First-principles data

Compound, Symmetry, Case, Method, Remark, Result
a-HfO₂ with an OH site density of 6.7 sites/nm², -, "reaction [C6H5S]* + HfCl4 → Cl* + [C6H5S]HfCl3 at a full inhibitor layer of benzenethiol (bound by PhSH + OH* → C6H5S* + H2O; 4.2 per nm²), 1.19 nm² periodic slab, gas held at 10 Pa", transition-state theory on optB88-vdW//r²SCAN+rVV10, not checked against measurements; one patch of a glass that a learned potential made; other bonds change too; with estimated vibrations, Arrhenius activation energy of the reaction from the adsorbed state (250 °C) 0.68 eV; log10 of the rate constant of the reaction from the adsorbed state in s⁻¹ (250 °C) 6.6; log10 of the reaction probability per collision (250 °C) -7.2
Si3Ge (P-4m2) with C on 3.12% of the Ge sites (3.8×10²⁰ cm⁻³), -, "ordered alloy, periodic array of neutral dopants, at the undoped r2SCAN lattice, no spin-orbit coupling", r2SCAN, not checked against measurements, energy of the conduction valley at 0.33 of the way from Γ to Z relative to the band edge (undoped host) 0.189 eV; change on doping in the energy of the conduction valley at 0.33 of the way from Γ to Z relative to the band edge 0.003 eV
cubic InP, F4̄3m, "tensile loading in the [221] direction, uniaxial stress state", r2SCAN, -, "transverse strain (perpendicular to the load and to [1-10], at 15% tensile strain) -6.9 %; transverse strain (perpendicular to the load and to [1-10], at 17.5% tensile strain) -8.3 %; transverse strain (perpendicular to the load and to [1-10], at 20% tensile strain) -9.6 %; transverse strain (perpendicular to the load and to [1-10], at 22.5% tensile strain) -10.8 %"
SF₆ on 1 ML fcc-site H preadsorbed on Ru(0001), -, "adsorbed without dissociation, 0.99/nm²", rev-vdW-DF2, not checked against measurements, adsorption energy (negative if bound) -0.19 eV
SiO₂ on Si₀.₅Ge₀.₅(001) coherently strained to Si, -, "Si dangling bond (backed by two Si and one Ge, a model of the Pb1 centre) near the interface, at a depth of 1.0 Å in the Si₀.₅Ge₀.₅ from interface 1", HSE06, one site in one model, "net spin moment (charge state -1) 0.00 μB; length of the Si atom's shortest bond, to Si (charge state -1) 2.331 Å; intrinsic atomic orbital (IAO) charge of the Si atom (charge state -1) -0.36 e"
unimolecular gas-phase decomposition of IrI(CO) to IrI + CO, -, -, CCSD(T)//ωB97X-D3(BJ), not checked against measurements; a ground state's spin is unsure, bond dissociation energy at 0 K 2.32 eV
(110) face of molybdenum with one platinum atom incorporated substitutionally in its first atomic layer, -, -, r²SCAN+rVV10 on rescaled rev-vdW-DF2 geometries, the same calculation in rev-vdW-DF2 missed its lab check on pure metals, "substitution energy (Pt taken from solid Pt, Mo returned to solid Mo) -0.98 eV; segregation energy (from the like site 4.4 Å deep, negative if this site is favored) -1.32 eV"
β-Si3N4(0001) with 6.0 OH and 6.0 NH per nm², -, "reaction Ru(tmm)(CO)3 → Ru(tmm)(CO)2* + CO (Ru(tmm)(CO)3 = tricarbonyl(trimethylenemethane)ruthenium) at a full inhibitor layer of (dimethylamino)trimethylsilane (bound by SiMe3(NMe2) + H* → SiC3H9* + C2H7N; 2.0 per nm²), less one molecule per cell,, 1.50 nm² cell", HSE06-D3(BJ)//r²SCAN+rVV10, not checked against measurements; the slab has a lower form, reaction energy (from the separated reactants to the adsorbed products) 0.53 eV; reaction energy (from the separated reactants to the separated products) 0.69 eV
p(2×2) asymmetric-dimer structure of clean Si₀.₅Ge₀.₅(100), -, "reaction GeCl4 → GeCl3* + Cl*, 1.22 nm² supercell", HSE06-D3(BJ)//r²SCAN+rVV10, r2SCAN+rVV10 missed its lab check on barriers; a lower path may exist; one random arrangement of the alloy, activation barrier (from the adsorbed state) 0.23 eV; transition-state energy (relative to the separated reactants) -0.45 eV
clean Rh(111), -, "F atom (in F5Mo; bonded to Mo, and to Rh of the surface; F-Mo 2.04 Å, F-surface Rh 2.23 Å; one of 2 alike) of the adsorbed product of the step MoF6 → MoF5* + F*, surface concentration Γ = 1.01 nm⁻²", PBEsol ΔSCF on r²SCAN+rVV10 geometries, "its lab check passed, but had no case like this; the product may have lower forms", "core-level F 1s binding energy (from the Fermi level, calibrated to one measured line) 683.27 eV"
initially clean rutile TiO₂(110) with 3.5 O atoms per nm² each replaced by 2 F atoms, -, "reaction O(surface) + F2(g) → 2 F(surface) + 1/2 O2(g), 1.15 nm² surface cell", rev-vdW-DF2//r²SCAN+rVV10, not checked against measurements; sensitive to the slab's thickness, mean reaction energy (from zero up to this coverage) -4.51 eV
"a-InGaZnO₄ (low density, 4.75 g/cc)", -, "In atom (neighbours O at 1.97, 2.03, 2.08 and 2.22 Å; nearest metal Zn at 2.90 Å; 2.39 Å from the defect) at an O vacancy holding two H (charge +1; as two H on metals; the missing O was bonded to 2 In and 1 Ga; nearest metals Ga at 1.7 Å, In at 2.0 Å, In at 2.4 Å, Ga at 3.3 Å and Zn at 3.9 Å)", HSE06 on r²SCAN geometries, a learned potential made the glass; the structure isn't a minimum in HSE06; this form is never the stable one in HSE06, net s spin on the atom (in its PAW sphere) -0.002 electrons; net p spin on the atom (in its PAW sphere) -0.003 electrons; net d spin on the atom (in its PAW sphere) -0.001 electrons
cubic Al, Fm3̄m, "complex of two copper atoms replacing two aluminum atoms, supercell of 108 sites, pair distance 4.86 Å, ideal sites 4.88 Å apart, 2 shared host neighbours", PBEsol on rescaled r²SCAN geometries, "the same calculation in r2SCAN missed its lab check on indium's pairs in Cu and Ag; takes r2SCAN's k-mesh correction, which is too large for this functional; may not be converged with the k-mesh", binding energy (positive if they attract) 0.016 eV
tetragonal Sr₂Pb₃, P4/mbm, geometry optimized at the r²SCAN level, r²SCAN + spin-orbit coupling, -, mean Fermi velocity 5.32 ×10⁵ m/s
gaseous Hf(SiH3)4, -, name: tetrakis(silyl)hafnium, r²SCAN-D4//ωB97X-D3(BJ), not checked against measurements, vertical ionization energy 8.53 eV; adiabatic ionization energy (the cation is rearranged) 6.73 eV; vertical electron affinity 1.92 eV; adiabatic electron affinity 2.23 eV; anion vertical detachment energy 2.37 eV
a-SiO₂ with an OH site density of 4.1 sites/nm², -, "(benzene)(1,3-cyclohexadiene)ruthenium adsorbed on a full inhibitor layer of bis(dimethylamino)dimethylsilane (bound by SiMe2(NMe2)2 + H* → SiC4H12N* + C2H7N; 2.1 per nm²), 1.45 nm² supercell", transition-state theory on HSE06-D3(BJ)//r²SCAN+rVV10, not checked against measurements; one patch of a glass that a learned potential made; the slab has a lower form; with estimated vibrations, Arrhenius activation energy of molecular desorption (250 °C) 0.68 eV; log10 of the rate constant of molecular desorption in s⁻¹ (150 °C) 9.8; log10 of the rate constant of molecular desorption in s⁻¹ (250 °C) 11.4; log10 of the rate constant of molecular desorption in s⁻¹ (350 °C) 12.4
wet-etch step in which aqueous HF₂⁻ breaks the Si-O bond of SiF₂-O in a SiF₂O(SiH₂O)₂ ring model of strained SiO₂, -, "with 3 extra explicit water molecules and 1 M etchant, via an associative route", LC-ωPBE-D3(BJ)/SMD//B3LYP-D4, this method missed its lab check, "Gibbs energy barrier at 25 °C (largest rise from the reactants or any minimum reached first) 25.8 kJ/mol; log10 of the Eyring rate per bond in s⁻¹ (25 °C, 1 mol/L of etchant) 8.3"
SiClF₂/NiSi(111) with mixed Ni/Si termination, -, -, r²SCAN+rVV10//rev-vdW-DF2, the same calculation in rev-vdW-DF2 missed its lab check, "formation energy (against HF(g), SiH4(g), HCl(g) and H2(g)) -4.59 eV"
cleavage of the SBr–Br bond in gas-phase SBr₂, -, -, CCSD(T)//ωB97X-D3(BJ), not checked against measurements, bond dissociation energy at 0 K 2.01 eV
amorphous-phase Al₂O₃, -, "reaction Al-O + NH3 → Al-NH2 + H-O of one molecule with one Al-O bond, one bond chosen for a low-lying TS, d(Al–O) = 1.83 Å, ∠Al–O–Al = 118° and 148° from this bond, 5 O on the attacked Al, 3 Al on the leaving O", rev-vdW-DF2 on r²SCAN+rVV10 geometries, not checked against measurements; a learned potential made the glass; other bonds change too; the search is unsure in glasses with a metal; includes a lasting rearrangement of the glass, energy of the molecule beside the bond before it reacts (relative to the free gas and the empty glass) -0.29 eV
Si-terminated TiSi(210) (lattice constants b < c < a) with adsorbed CH₃Br, -, -, detailed balance with unit sticking on r²SCAN+rVV10//rev-vdW-DF2, the same calculation in rev-vdW-DF2 missed its lab check on binding energies, log10 of the desorption rate constant in s⁻¹ (200 °C) 6.9; log10 of the desorption rate constant in s⁻¹ (300 °C) 8.3; log10 of the desorption rate constant in s⁻¹ (400 °C) 9.2
gas-phase formation of WO(NH₂NH)F₃ and HF from WOF₄ and N₂H₄ by protonolysis, -, -, transition-state theory with Eckart tunneling on r²SCAN-D4//ωB97X-D3(BJ), the same calculation in ωB97M-V missed its lab check on rates, "log10 of the rate constant in cm³ molecule⁻¹ s⁻¹ (100 °C, high-pressure limit) -14.6; log10 of the rate constant in cm³ molecule⁻¹ s⁻¹ (200 °C, high-pressure limit) -14.6; log10 of the rate constant in cm³ molecule⁻¹ s⁻¹ (300 °C, high-pressure limit) -14.6; log10 of the rate constant in cm³ molecule⁻¹ s⁻¹ (400 °C, high-pressure limit) -14.6"
4H-SiC, -, "Si vacancy defect paired with a Si vacancy defect, first defect on the hexagonal (h) and second on the cubic (k) Si site, net magnetic moment 6 μB at q = -2 and 5 μB at q = -3, not the lowest-energy form but a metastable one at q = -2 and -3", HSE06, the same atoms are lower as another defect; the pair isn't bound at some charges; such values missed their lab check, emission width at 0 K (hole capture at charge -3) 0.37 eV
"layered hexagonal AlN alloyed with Sc (8.33% of the cation sublattice), flat layers imposed", -, "epitaxially strained to the (0001) plane of the wurtzite phase at 0% biaxial strain, single Al₄₄Sc₄N₄₈ SQS", PBEsol, the same calculation in HSE06 missed its lab check, theoretical band gap (counting any defect levels) 2.5 eV